1. C10H6Cu2N4 (C2/c): r2SCAN+rVV10 electron mass (at 14° from c) 2.6 m_e, electron mass (along b) 5.5 m_e, electron mass (at 14° from the normal to the bc plane) 9.3 m_e
2. CsNaPbO3 (Cmcm): r²SCAN electron mass (along c) 0.34 m_e, electron mass (along a) 0.46 m_e, electron mass (along b) 0.51 m_e
3. CH6GeI3N3 (P21/c): r2SCAN+rVV10 electron mass (at 5° from a) 0.75 m_e, electron mass (at 5° from the normal to the ab plane) 1.1 m_e, electron mass (along b) 8.4 m_e
4. C9H13NO3 (P21): r2SCAN+rVV10 electron mass (at 2° from the normal to the bc plane) 3.6 m_e, electron mass (along b) 9.2 m_e, electron mass (at 2° from c) 16 m_e
5. NbBiRa2O6 (R-3, #148): r²SCAN electron mass (in the ab plane) 1.1 m_e, electron mass (along c) 1.2 m_e
6. C4H2Ag2O4 (P21/c): r2SCAN+rVV10 electron mass (at 11° from the normal to the ab plane) 0.92 m_e, electron mass (along b) 1.6 m_e, electron mass (at 11° from a) 7.1 m_e
7. MoWS4 (P-6m2, #187): r2SCAN+rVV10 electron mass (in the ab plane) 0.50 m_e, electron mass (along c) 4.4 m_e
8. Ag4B9Se9 (P-1, #2): r²SCAN electron mass (at 16° from [111]) 0.32 m_e, electron mass (at 9° from [11−1]) 0.52 m_e, electron mass (at 15° from [1−10]) 0.83 m_e
9. Sr3CuMnO6 (C2/c): r2SCAN+U electron mass (along c) 5.5 m_e, electron mass (normal to the bc plane) 12 m_e
10. Ba2VN3 (Cmce): r²SCAN electron mass (along a) 0.34 m_e, electron mass (along c) 1.7 m_e, electron mass (along b) 2.8 m_e
11. Ta2NdRbO7 (P4/mmm, #123): r²SCAN electron mass (in the ab plane) 0.34 m_e
12. UPb2KBr8 (P2/m, #10): r2SCAN+U electron mass (along b) 0.36 m_e, electron mass (at 10° from c) 1.3 m_e, electron mass (at 10° from the normal to the bc plane) 3.8 m_e
13. V2OF5 (C2, #5): r2SCAN+U electron mass (at 7° from the normal to the bc plane) 12 m_e, electron mass (at 7° from c) 19 m_e, electron mass (along b) 20 m_e
14. KPd2F5 (Pnma): r²SCAN electron mass (along c) 9.0 m_e, electron mass (along a) 14 m_e, electron mass (along b) 16 m_e
15. Bi2PbS4 (Pnma, #62): r2SCAN+rVV10 electron mass (along b) 0.21 m_e, electron mass (along c) 0.27 m_e, electron mass (along a) 0.41 m_e
16. HfCaF6 (Cmme, #67): r²SCAN electron mass (along b) 4.6 m_e, electron mass (along a) 9.3 m_e, electron mass (along c) 45 m_e
17. Ra4Mn3AmO12 (R-3m): r2SCAN+U electron mass (in the ab plane) 35 m_e
18. RbF3 (P212121, #19): r²SCAN electron mass (along a) 18 m_e, electron mass (along b) 25 m_e
19. Al2InBa3O8 (C2/m, #12): r²SCAN electron mass (along a) 4.0 m_e, electron mass (along b) 6.2 m_e
20. CsY(BH4)4 (I41/a): r²SCAN electron mass (in the ab plane) 2.9 m_e, electron mass (along c) 1.3 m_e
21. Cs2Cu2ThSe4 (C2/m): r2SCAN+rVV10 electron mass (along b) 0.50 m_e, electron mass (at 2° from c) 0.58 m_e, electron mass (at 2° from the normal to the bc plane) 7.3 m_e
22. K2SrF6 (P-1): r²SCAN electron mass (at 3° from [1−10]) 28 m_e
23. C7H17NO2Si (P21): r2SCAN+rVV10 electron mass (along b) 2.9 m_e, electron mass (at 4° from a) 4.2 m_e, electron mass (at 4° from the normal to the ab plane) 12 m_e
24. GaFrO2 (Ima2, #46): r²SCAN electron mass (along a) 0.28 m_e, electron mass (along b) 0.29 m_e, electron mass (along c) 0.29 m_e